Formula & Space group & Functional & Bulk elastic modulus [GPa] & expt. \\
\hline
Li2Ga2GeS6 & Fdd2 & r²SCAN & 34 & - \\
AlSiTe3 & P-31m & r²SCAN+rVV10 & 30 & - \\
RhPdPb4 & I422 & r²SCAN+rVV10 & 89 & - \\
RuPt15B16 & Cm & r²SCAN & 200 & - \\
Ti3Zn3N & Fd-3m & r²SCAN & 151 & - \\
Ni3Pt4Ga & I4/mmm & LDA & 262 & - \\
rock salt SrTe & Fm-3m & r²SCAN & 35 & bulk modulus 40 GPa \\
KDyTe2 & R-3m & r²SCAN & 31 & - \\
HfAsSe & Immm & r²SCAN+rVV10 & 110 & - \\
defect chalcopyrite HgAl2Se4 & - & r²SCAN+rVV10 & 41 & bulk modulus 66 GPa (defect chalcopyrite) \\
CaAg2Ge2 & I4/mmm & r²SCAN & 74 & - \\
TaPd6Ag & P4/mmm & r²SCAN & 180 & - \\